In5Ag2Sr (Immm, no. 71) | r2SCAN | DOS within ~0.2 eV of E_F 0.304 states/eV per atom
TiRu3Al2 (Cmmm), (010) surface, 6.3 Å film | LDA | DOS within ~0.2 eV of E_F 0.877 states/eV per atom
ScZrRuIr (F-43m), (110) surface, 6.8 Å film | HSE06 (remark: doubtful) | DOS within ~0.2 eV of E_F 0.545 states/eV per atom
Al3PtRu4Ti2(11-20) surface (R3m, no. 160), 4.3 Å slab | r²SCAN+SOC | DOS within ~0.2 eV of E_F 0.719 states/eV per atom
Pt8Mg(110) surface (I4/mmm, no. 139), 11.7 Å slab | PBEsol | DOS within ~0.2 eV of E_F 1.105 states/eV per atom
Pd2Co(001) surface (Immm, no. 71), 8.1 Å slab | PBEsol | DOS within ~0.2 eV of E_F 1.182 states/eV per atom | spin polarization P close to the Fermi level -76.33 % | max. atomic spin moment m_s 2.063 μB
Y2Mg(110) surface (P4/mmm, no. 123), 7.8 Å slab | PBEsol | DOS within ~0.2 eV of E_F 1.692 states/eV per atom
Al2CrNb3C2(11-20) surface (P3m1, no. 156), 4.6 Å slab | r2SCAN | DOS within ~0.2 eV of E_F 0.497 states/eV per atom
Yb5Si3 (P63/mcm), (10-11) surface, 9.5 Å film | PBEsol | DOS within ~0.2 eV of E_F 3.894 states/eV per atom
Mg3Y2Au4, (10-10) film, about 8 Å thick (on the ordered crystal's own axes), with Pd for the outermost Au | HSE12 | DOS within ~0.2 eV of E_F 0.393 states/eV per atom
NiCaSb2 (P4/nmm, no. 129) | HSE06 (remark: doubtful) | DOS within ~0.2 eV of E_F 0.398 states/eV per atom
Au3Mg4As(10-10) surface (R-3m, no. 166), 5.3 Å slab | r2SCAN | DOS within ~0.2 eV of E_F 0.252 states/eV per atom
AlAg2(100) surface (C2/c, no. 15), 3.5 Å slab | r2SCAN | DOS within ~0.2 eV of E_F 0.501 states/eV per atom
Mn2TaHf(110) surface (P4/mmm, no. 123), 8.7 Å slab | PBEsol | DOS within ~0.2 eV of E_F 0.968 states/eV per atom | spin polarization P close to the Fermi level -39.52 % | max. atomic spin moment m_s 1.778 μB
Zn2InSb2 (P-3m1), (11-20) surface, 6.5 Å film | HSEsol+SOC | DOS within ~0.2 eV of E_F 0.282 states/eV per atom
fluorite-type Al2Pt(311) surface, 7.1 Å slab | PBEsol | DOS within ~0.2 eV of E_F 0.535 states/eV per atom